{"formula": "α-SnSe", "sg": "Pnma", "case": "sheet, 2 layers", "xc": "GLLB-SC", "remark": "doubtful", "orientationally averaged effective hole mass (harmonic average) [m_e]": 0.240}
{"formula": "ordered GeS0.2Te0.8", "sg": "Cm, #8", "case": "neutral tellurium vacancy (site 4 of 4), 30 atoms per supercell", "xc": "HSE06@PBE", "calculated E_LUMO − E_HOMO [eV]": 0.352}
{"formula": "Hf2SiGeO8", "sg": "Immm, #71", "xc": "RPBE", "orientationally averaged effective hole mass (harmonic average) [m_e]": 1.724}
{"formula": "gamma-CuI", "sg": "F-43m", "case": "(110) surface, 6.3 Å film", "xc": "DFT-PBEsol", "ionization potential (IP) [eV]": 4.87, "lab value": "CuI (F-43m): ionisation energy = 6 eV (photoemission threshold)"}